[r²SCAN+rVV10] methylated a-SiO2 slab modeling SiOCH, bearing 2.8 Si-CH3 groups and 1.4 OH groups per nm², reaction O-H* + Ru(EtCp)2 → O-Ru(EtCp)* + EtCpH (Ru(EtCp)2 = bis(ethylcyclopentadienyl)ruthenium) at a full inhibitor layer of methanesulfonic acid (bound by MeSO3H + OH* → CH3SO3* + H2O; 0.7 per nm²), A = 1.45 nm² per cell (remark: one patch of a glass that a learned potential made; the slab may have a lower form): transition-state Bader charge of the reacting O atom = -1.44 e, transition-state Bader charge of the reacting H atom = 0.42 e, transition-state Bader charge of the reacting Ru atom = 0.81 e, transition-state Bader charge of the reacting C atom = -0.18 e